First-principles data

r²SCAN on HSE06 geometries run on monoclinic hafnium oxide in P21/c, no. 14, indium-copper pair (In_Hf–Cu_i), charge +1, spin 1/2, about C1 symmetry, nucleus: Cu with 4 O at 1.90 to 1.93 Å, 1 In at 2.51 Å and 1 Hf at 2.58 Å, part of the defect and with the most spin (remark: transition-metal guests' couplings missed their lab check; the orbital term is left out, and may be large) finished: ⁶³Cu anisotropic hyperfine constant b (A∥ = a + 2b) = -229 MHz